Within rev-vdW-DF2, the elementary step RuO4* → RuO3* + O* on CO-covered Ru(0001) with 5.9 preadsorbed CO per nm² (cell cross-section 1.02 nm^2) (remark: this method missed its lab check on clean surfaces' barriers) is found to have an ETS − E(gas-phase reactant) of -4.02 eV.
the reaction Rh(cod)(Cp)* → Rh(cyclo[CH2CH2CHCHCH2CHCHCH])(Cp)* + H* on Rh(111) precovered with 7.6 O per nm² (1.57 nm² cell, cod: 1,5-cyclooctadiene) was studied in optB88-vdW//rev-vdW-DF2 (remark: the same calculation in rev-vdW-DF2 missed its lab check on clean surfaces' barriers; the layer rearranges into a higher form than its reference, and a lower one may exist; the search may have missed a lower arrangement of the layer; any barrier to entering the layer is left out), where its ETS − E(gas-phase reactant) equals -0.71 eV.
the loss of one H atom from adsorbed CH3OH to the Mo(110) surface, leaving CH3O* and H*, at a bromine precoverage of 6.2 atoms per nm² (cell cross-section 1.12 nm^2) was studied in optB88-vdW//rev-vdW-DF2 (remark: the same calculation in rev-vdW-DF2 missed its lab check on clean surfaces' barriers; any barrier to entering the layer is left out), where its ETS − E(gas-phase reactant) equals -0.41 eV.
Within r2SCAN+rVV10//rev-vdW-DF2, the reaction Zn(C2H5)Cl* → Zn(C2H5)* + Cl* on Ir(111) (remark: the same calculation in rev-vdW-DF2 missed its lab check) is found to have an ETS − E(gas-phase reactant) of -1.88 eV.